Simulation summary

Au₂BiY₂ in P4/mbm by PBEsol → density of states N(E) averaged over approximately EF ± 0.2 eV 0.569 states/eV per atom
Ni₄Re in I4/m by r2SCAN → calculated energy band gap 0.00 eV
C₂GeSi₉ in Pmm2, neutral vacant Si site (Va_Si) (site 9 of 9), 48-atom host supercell, chemical potentials taken from the elemental phases by r2SCAN → defect formation energy 1.36 eV
Li₄SSe in P4/mmm, P substituting for S (P_S), 1/4 substitution by MS-PBEl → total magnetic moment per cell 1 μB, largest local spin magnetic moment μ_spin 0.312 μB
CaLa₄N₄(001) slab in I4/m, film thickness 10.5 Å by HSE06 → calculated energy band gap 0.00 eV
Al₉NbTi₂ in Immm, neutral vacant Ti site (Va_Ti), 36-atom host supercell, chemical potentials taken from the elemental phases by PBEsol → defect formation energy 2.53 eV
CaLa₂NSb in P4/mmm by r2SCAN → density of states N(E) averaged over approximately EF ± 0.4 eV 0.641 states/eV per atom
Ca₂PSbSr in P4mm by HSE06 → B0 29 GPa
Ag₂Au₃In₃ in C2/m, Sn substituting for In (Sn_In) (next to 4 Ag and 6 Au), 1/9 substitution by WC (remark: doubtful: it includes the strain energy of another functional's geometry) → substitution energy E_sub 0.16 eV
Dion–Jacobson BiCsNb₂O₇, F substituting for O (F_O) (site 4 of 4), 1/28 substitution by PBEsol (remark: doubtful) → total magnetic moment per cell 0.327 μB, largest local spin magnetic moment μ_spin 0.028 μB
ScInAl4N6 in Cm by PET-OMAD-S (machine-learned potential) → formation energy per atom -1.21 eV per atom
As₂BaIrMn in I4̄m2 by r2SCAN (remark: not the ground state) → magnetic moment 0.63 μ_B/atom